Calculated properties

Calculations on a neutral Nb-on-Al antisite in Nb8Al (space group Fmmm) (36-atom cell) with r2SCAN yield an avg. 1NN radial relaxation around the defect (+ outward, − inward) of 0.014 Å and a largest displacement of a host atom of 0.067 Å.

With HSE06, we obtain for a neutral H-site vacancy in Rb₂MgFeH₆ (space group #164) (60-atom cell) an avg. 1NN radial relaxation around the defect (+ outward, − inward) of 0.146 Å and a largest displacement of a host atom of 0.258 Å.

Calculations on a neutral Sc antisite on the Ir site in Sc₃Ir₂In₃ (space group #189) (24-atom cell) with r2SCAN yield an avg. 1NN radial relaxation around the defect (+ outward, − inward) of 0.100 Å and a largest displacement of a host atom of 0.369 Å.

Calculations on a neutral C-site vacancy (next to 3 Ta and 3 W) in Ti₂WTa₂C₅ (space group #160) (40-atom cell) with r2SCAN yield an avg. 1NN radial relaxation around the defect (+ outward, − inward) of 0.027 Å and a largest displacement of a host atom of 0.051 Å.

Calculations on a neutral Te-site vacancy in CsLaTe₂ (space group #194) (32-atom cell) with r2SCAN yield an avg. 1NN radial relaxation around the defect (+ outward, − inward) of 0.088 Å and a largest displacement of a host atom of 0.089 Å.

Calculations on a neutral Na vacancy in Na3PoF (space group Pm-3m) (40-atom cell) with r2SCAN yield an avg. 1NN radial relaxation around the defect (+ outward, − inward) of 0.173 Å and a largest displacement of a host atom of 0.173 Å.

Calculations on a neutral Hg antisite on the S site (site 1 of 4) in CdHgZnS₃ (space group #1) (24-atom cell) with rev-vdW-DF2 yield an avg. 1NN radial relaxation around the defect (+ outward, − inward) of 0.211 Å and a largest displacement of a host atom of 0.401 Å.

With r2SCAN, we obtain for a neutral S antisite on the Se site (next to 2 Cu and 2 In) in Cu₂InSe₂S (space group #9) (36-atom cell) an avg. 1NN radial relaxation around the defect (+ outward, − inward) of -0.099 Å and a largest displacement of a host atom of 0.136 Å.

Calculations on a neutral Zr-site vacancy in ZrCoPt₂ (space group #139) (36-atom cell) with r2SCAN yield an avg. 1NN radial relaxation around the defect (+ outward, − inward) of -0.062 Å and a largest displacement of a host atom of 0.068 Å.

Calculations on a neutral Y-site vacancy in La₂YSn (space group #123) (32-atom cell) with r2SCAN yield an avg. 1NN radial relaxation around the defect (+ outward, − inward) of -0.102 Å and a largest displacement of a host atom of 0.235 Å.

Calculations on a neutral Pt antisite on the Ag site in Pt₃Ag (space group #12) (36-atom cell) with r2SCAN yield an avg. 1NN radial relaxation around the defect (+ outward, − inward) of -0.012 Å and a largest displacement of a host atom of 0.033 Å.

With r2SCAN, we obtain for a neutral Cu-site vacancy in ZrRh₂Cu (space group #225) (32-atom cell) an avg. 1NN radial relaxation around the defect (+ outward, − inward) of 0.007 Å and a largest displacement of a host atom of 0.013 Å.

Calculations on a neutral Ga-site vacancy (site 4 of 4) in ordered Ga₀.₈Al₀.₂P₀.₆As₀.₄ (space group #8) (30-atom cell) with r2SCAN yield an avg. 1NN radial relaxation around the defect (+ outward, − inward) of -0.102 Å and a largest displacement of a host atom of 0.246 Å.

Calculations on a neutral Fe-site vacancy in Mg₂FePd₉ (space group #123) (48-atom cell) with r2SCAN yield an avg. 1NN radial relaxation around the defect (+ outward, − inward) of -0.002 Å and a largest displacement of a host atom of 0.027 Å.

With PBEsol, we obtain for a neutral Ce antisite on the Co site in CeCoSi (space group #129) (24-atom cell) an avg. 1NN radial relaxation around the defect (+ outward, − inward) of 0.379 Å and a largest displacement of a host atom of 0.386 Å.

Calculations on a neutral Ta vacancy in Mg4Ta3TiN8 (space group R-3m) (32-atom cell) with r2SCAN yield an avg. 1NN radial relaxation around the defect (+ outward, − inward) of 0.091 Å and a largest displacement of a host atom of 0.292 Å.

Calculations on a neutral Ag-on-I antisite in Ba2AgO6I (space group R-3) (40-atom cell) with r2SCAN yield an avg. 1NN radial relaxation around the defect (+ outward, − inward) of 0.211 Å and a largest displacement of a host atom of 0.300 Å.

Calculations on a neutral Sc-site vacancy (8-fold site) in Sc₄Pt₃Ga (space group #166) (32-atom cell) with r2SCAN yield an avg. 1NN radial relaxation around the defect (+ outward, − inward) of -0.239 Å and a largest displacement of a host atom of 0.771 Å.

With r2SCAN, we obtain for a neutral Al-site vacancy (next to 8 Al, 3 Mo and 1 Ta) in TaNbMoAl₉ (space group #8) (36-atom cell) an avg. 1NN radial relaxation around the defect (+ outward, − inward) of -0.043 Å and a largest displacement of a host atom of 0.172 Å.

Calculations on a neutral Al vacancy in Ta2Ir2AlSb (space group Fdd2) (24-atom cell) with r2SCAN yield an avg. 1NN radial relaxation around the defect (+ outward, − inward) of 0.046 Å and a largest displacement of a host atom of 0.052 Å.

Calculations on a neutral As-site vacancy (4-fold site) in Y₂Ni₄CuAs₃ (space group #115) (30-atom cell) with r2SCAN yield an avg. 1NN radial relaxation around the defect (+ outward, − inward) of -0.043 Å and a largest displacement of a host atom of 0.070 Å.

Calculations on a neutral Cu-site vacancy (12-fold site) in Ag₂Cu (space group #164) (36-atom cell) with r2SCAN yield an avg. 1NN radial relaxation around the defect (+ outward, − inward) of -0.038 Å and a largest displacement of a host atom of 0.097 Å.

Calculations on a neutral S-site vacancy in Sc₂SbS (space group #160) (28-atom cell) with r2SCAN yield an avg. 1NN radial relaxation around the defect (+ outward, − inward) of 0.066 Å and a largest displacement of a host atom of 0.078 Å.

With r2SCAN, we obtain for a neutral Pt vacancy (next to 5 Al, 3 Cu and 3 Pt) in Pt4Cu3Al3 (space group P3m1) (30-atom cell) an avg. 1NN radial relaxation around the defect (+ outward, − inward) of -0.019 Å and a largest displacement of a host atom of 0.203 Å.

With r2SCAN, we obtain for a neutral Ti-site vacancy (site 2 of 2) in Ti₂VMo₅N₄ (space group #25) (24-atom cell) an avg. 1NN radial relaxation around the defect (+ outward, − inward) of -0.012 Å and a largest displacement of a host atom of 0.134 Å.

Calculations on a neutral Cd antisite on the Mg site (next to 3 S and 1 Se) in Mg₃Cd₃S₂Se₄ (space group #156) (36-atom cell) with HSE06 yield an avg. 1NN radial relaxation around the defect (+ outward, − inward) of 0.074 Å and a largest displacement of a host atom of 0.095 Å.

With r2SCAN, we obtain for a neutral W-site vacancy in WMo₂Ru₅ (space group #42) (32-atom cell) an avg. 1NN radial relaxation around the defect (+ outward, − inward) of -0.021 Å and a largest displacement of a host atom of 0.078 Å.

Calculations on a neutral Fe vacancy (12-fold site) in ScW2Fe9 (space group R-3m) (36-atom cell) with PBEsol yield an avg. 1NN radial relaxation around the defect (+ outward, − inward) of -0.023 Å and a largest displacement of a host atom of 0.174 Å.

Calculations on a neutral Na vacancy in Na2NiH4 (space group I4/mmm) (35-atom cell) with r2SCAN yield an avg. 1NN radial relaxation around the defect (+ outward, − inward) of 0.032 Å and a largest displacement of a host atom of 0.126 Å.

Calculations on a neutral Te-site vacancy in K₃NbSeTe₃ (space group #160) (32-atom cell) with r2SCAN yield an avg. 1NN radial relaxation around the defect (+ outward, − inward) of 0.411 Å and a largest displacement of a host atom of 0.416 Å.

With r2SCAN, we obtain for a neutral Sn-site vacancy (next to 6 In and 6 Sn) in In₄Sn₅ (space group #139) (27-atom cell) an avg. 1NN radial relaxation around the defect (+ outward, − inward) of -0.060 Å and a largest displacement of a host atom of 0.305 Å.

With r2SCAN, we obtain for a neutral Rh-site vacancy (12-fold site) in Ce₄Rh₁₂Si (space group #229) (34-atom cell) an avg. 1NN radial relaxation around the defect (+ outward, − inward) of -0.058 Å and a largest displacement of a host atom of 0.135 Å.